First-principles data

| Crystal | Symmetry | Theory | Remark | Formation enthalpy [eV atom⁻¹] | experiment |
|---|---|---|---|---|---|
| monoclinic ZnSr₂Si₃ | #8 | DFT-HSE06 | doubtful: it includes the strain energy of another functional's geometry | -0.3 | - |
| hexagonal VRbBr₃ | #194 | DFT-r2SCAN | not the ground state | -1.7 | - |
| Y4Te3Se5 | Fmm2 | rev-vdW-DF2 | doubtful: it includes the strain energy of another functional's geometry | -1.5 | - |
| hexagonal vanadium disilicide | - | SevenNet-l3i5 (machine-learned potential) | - | -0.5 | formation enthalpy -122 kJ/mol (298 K, Knudsen effusion mass spectrometry) |
| trigonal Al₂Li₂SeTe₃ | #156 | rMS-RPBEl | doubtful: it includes the strain energy of another functional's geometry | -0.1 | - |
| tetragonal PbCuAgSiTe₄ | #82 | r2SCAN+rVV10 | - | -0.1 | - |
| monoclinic Pd₂GeO₆ | #12 | DFT (LDA) | doubtful: it includes the strain energy of another functional's geometry | -1.1 | - |
| trigonal Zr₂HfSe₃Te₃ | #157 | DFT (LDA) | - | -1.1 | - |